Compound	Space group	Theory	Result
BaAl2	P6/mmm, no. 191	r2SCAN	formation energy -0.3 eV/atom
Os2O5Cl2	I4/mmm, no. 139	r2SCAN	density 5.80 g/cm³; energy above competing phases 24 meV/atom; cohesive energy 4.59 eV/atom; states at Fermi level 0.60 per eV per atom